Simulation summary

underdense amorphous InGaZnO4 of density 4.75 g/cm³, O atom (bonded to 2 In and 1 Ga; 3.94 Å from the defect) at interstitial H (charge +1; as a hydroxyl; nearest metals In at 2.6 Å, In at 2.6 Å, Ga at 2.8 Å, Zn at 3.4 Å and In at 3.5 Å); HSE06 on r2SCAN geometries (remark: such values missed their lab check; a learned potential made the glass); quadrupole coupling C_Q of ¹⁷O 5.25 MHz